Computed values

With DFT-r2SCAN, we obtain for ZnTiO3(010) surface (No. 33) (slab thickness = 5.1 Å) a surface energy σ of 1.2 J m-2. Calculations on SiO2(100) surface (No. 33) (slab thickness = 5.1 Å) with PBE+D3(BJ) (remark: doubtful: it includes the strain energy of another functional's geometry) yield a surface energy σ of 0.8 J m-2. As measured, SiO2 (phase not stated) has a mean surface energy of 0.287 J/m² (surface free energy in vacuo). Calculations on Ta2NbGe4Si2(001) surface (No. 21) (slab thickness = 6.7 Å) with PET-OMat-S (machine-learned potential) yield a surface energy σ of 1.4 J m-2. With DFT-r2SCAN, we obtain for Li2CaSiO4(100) surface (No. 121) (slab thickness = 5.0 Å) a surface energy σ of 1.1 J m-2. With r2SCAN+D3(BJ), we obtain for Bi2O2S(101) surface (No. 139) (slab thickness = 7.3 Å) (remark: doubtful: it includes the strain energy of another functional's geometry) a surface energy σ of 0.6 J m-2. With DFT-PBE, we obtain for LiBGeO4(100) surface (No. 82) (slab thickness = 4.6 Å) a surface energy σ of 0.6 J m-2. Calculations on CoNiSi2(100) surface (No. 31) (slab thickness = 4.8 Å) with MACE-MPA-0 (machine-learned potential) yield a surface energy σ of 2.0 J m-2. Calculations on GaAl4As5(010) surface (No. 8) (slab thickness = 8.0 Å) with DFT-PBE (remark: doubtful: it includes the strain energy of another functional's geometry) yield a surface energy σ of 0.7 J m-2. Calculations on GaAlN2(11-20) surface (No. 156) (slab thickness = 4.7 Å) with PET-OMat-S (machine-learned potential) yield a surface energy σ of 2.0 J m-2. Calculations on the (11-20) surface of Ga2Al3P4As (R3m) (5.8 Å film) with PET-OMAD-S (machine-learned potential) yield a surface energy σ of 0.9 J m-2. Calculations on alpha-Co(0001) surface (slab thickness = 6.0 Å) with DFT-PBE yield a surface energy σ of 2.1 J m-2. When Co (β (HCP), P63/mmc) is measured, the mean surface energy is 2.1 J/m². Calculations on the (11-20) surface of LiVO2 (R-3m) (8.3 Å film) with DFT-PBEsol yield a surface energy σ of 1.2 J m-2. With DFT (LDA), we obtain for CuAl7(11-20) surface (No. 166) (slab thickness = 4.3 Å) (remark: doubtful: it includes the strain energy of another functional's geometry) a surface energy σ of 1.3 J m-2. Calculations on RbCuTe(100) surface (No. 129) (slab thickness = 7.1 Å) with DFT-PBEsol (remark: doubtful: it includes the strain energy of another functional's geometry) yield a surface energy σ of 0.2 J m-2. With PET-OMAD-S (machine-learned potential), we obtain for the (11-20) surface of delta-WN (P-6m2) (5.7 Å film) a surface energy σ of 1.8 J m-2. Calculations on Ti2Nb5(110) surface (No. 12) (slab thickness = 9.0 Å) with PET-OMAD-S (machine-learned potential) yield a surface energy σ of 2.1 J m-2. With rSCAN, we obtain for Ag2Se(100) surface (No. 19) (slab thickness = 9.0 Å) (remark: doubtful: it includes the strain energy of another functional's geometry) a surface energy σ of 0.2 J m-2. With DFT (LDA), we obtain for TiNbO4(100) surface (No. 119) (slab thickness = 7.8 Å) (remark: doubtful: it includes the strain energy of another functional's geometry) a surface energy σ of 0.9 J m-2. Calculations on the (11-20) surface of gray antimony (Sb) (slab thickness = 19.5 Å) with DFT-PBEsol yield a surface energy σ of 0.5 J m-2. With DFT-PBE, we obtain for rock-salt ScN(001) surface (No. 225) (slab thickness = 13.6 Å) a surface energy σ of 1.2 J m-2. Calculations on SrAl4(100) surface (No. 139) (slab thickness = 6.7 Å) with MACE-MPA-0 (machine-learned potential) yield a surface energy σ of 0.9 J m-2. With WC, we obtain for the (110) surface of TiVSi4 (F222) (4.0 Å film) (remark: doubtful: it includes the strain energy of another functional's geometry) a surface energy σ of 2.1 J m-2. Calculations on the (11-20) surface of V2CP MAX phase (P63/mmc) (7.6 Å film) with DFT-PBEsol yield a surface energy σ of 2.9 J m-2. With DFT-PBE, we obtain for PtNiCuAl2(11-20) surface (No. 156) (slab thickness = 6.1 Å) (remark: doubtful: it includes the strain energy of another functional's geometry) a surface energy σ of 1.4 J m-2.